First-principles data

Within r²SCAN+rVV10, the reaction Si-O + HBr → Si-Br + H-O of one molecule with one Si-O bond in organosilicate glass (SiCOH) with one methyl group to three Si (modelled as Si30C10O55H30) (at one 1.62 Å bond picked as typical, with the attacked Si bonded to 4 O, and the leaving O to 2 Si at an angle of 137° to the bond, with the molecule beside it, before it reacts) (remark: the glass is a bond-switching model) is found to have a r(Si_attacked–O_leaving) of 1.62 Å, a Si(attacked)–Br(molecule) distance of 3.77 Å, a distance of the transferred hydrogen atom from the molecule's bromine atom of 1.44 Å and an O(leaving)–H(transferred) distance of 2.55 Å.
A Zn atom (bonded to 4 O at 1.88 to 2.04 Å) in a-Ga-Zn-O (cation ratio Ga:Zn = 1:5) (quenched sample no. 4, free of defects) was studied in r²SCAN (remark: such values missed their lab check; a learned potential made the glass), where its zinc-67 quadrupolar coupling C_Q equals 24.3 MHz and its asymmetry parameter η of the electric field gradient tensor equals 0.21.